Simulation summary

| formula | symmetry | functional | volume [A^3/atom] |
|---|---|---|---|
| AgZn₂AuO₄ | C2/m, monoclinic | HSE06 | 13.5 |
| Zn₃InO₄ | I4̄2m, tetragonal | r2SCAN | 13.1 |